Computed values

clean Si(001)-(2×1) under −3.0% biaxial strain, reaction Si2H6(g) → SiH3* + SiH3* (dissociative adsorption; the two halves go to facing atoms of two dimer rows) at whichever two nearby dimer atoms give the lowest path (bare Si and bare Si), 2.22 nm² cell
functional: transition-state theory on RPBE//r2SCAN+rVV10
remark: r2SCAN+rVV10 missed its lab check on barriers; a state with two lone dangling bonds may have a lower, spin-polarized form
base-10 logarithm of the per-site rate (s⁻¹, per free site) of barrier crossing from the gas at 1 Torr and 400 °C: -4.8
base-10 logarithm of the per-site rate (s⁻¹, per free site) of barrier crossing from the gas at 1 Torr and 600 °C: -3.2
base-10 logarithm of the per-site rate (s⁻¹, per free site) of barrier crossing from the gas at 1 Torr and 800 °C: -2.2
base-10 logarithm of the per-site rate (s⁻¹, per free site) of barrier crossing from the gas at 1 Torr and 1000 °C: -1.5

amorphous SiO2 with 4.1 OH per nm², etch step (*O)2Si(OH)2 + HF(g) → (*O)SiF(OH)2 + *OH (HF breaking the Si-O back bond), at a site where one Si atom starts bonded to O at 1.60, O at 1.63, O at 1.64, O at 1.64 Å, 1.45 nm² cell
functional: transition-state theory on RPBE//r2SCAN+rVV10
remark: r2SCAN+rVV10 missed its lab check on barriers; one patch of a glass that a learned potential made; one site of one small amorphous model; the surface is metastable, as it has a lower form
log10 of the rate per empty site in s⁻¹ for gas-phase reactant at 1 Torr crossing the barrier at 25 °C: -14.2
log10 of the rate per empty site in s⁻¹ for gas-phase reactant at 1 Torr crossing the barrier at 250 °C: -7.0
log10 of the rate per empty site in s⁻¹ for gas-phase reactant at 1 Torr crossing the barrier at 600 °C: -3.1
common logarithm of the elementary-step rate constant in s⁻¹ at 25 °C, referenced to the adsorbed state: -6.4